Simulation summary

| Crystal | Space group | Case | Functional | Result |
|---|---|---|---|---|
| TiZn | #221 | using the MnZn cell parameters | PBEsol | C12 231.2 GPa; C44 164.6 GPa |
| ordered W0.5Mo0.5S2 | - | isolated sheet, biaxial in-plane strain ε = +1.5% | PBE | theoretical minimum vertical band gap 1.559 eV |
| Ca2SbF | #123 | - | PBEsol | atomic volume 24 A^3/atom |
| NbPtSSe3 | #156 | using the VPtSSe3 cell parameters | PBE+D3(BJ) | average nearest-neighbor distance 2.511 Å; average distance from the Nb site to its 6 nearest neighbors 2.563 Å |